First-principles data

| Formula | Space group | Case | Functional | First inflection point of the B K-edge with a full core hole [eV] | Position of the first B K-edge XANES peak (full core hole) [eV] | Absorption cross-section at the first B K-edge peak with a full core hole [Mb] | B K-edge XAS energy at maximum intensity, E_max (FCH) [eV] |
|---|---|---|---|---|---|---|---|
| LiBO2 | I-42d, no. 122 | element: B, hole: whole | r2SCAN, with a whole hole | 197.4 | 197.9 | 17.967 | 197.9 |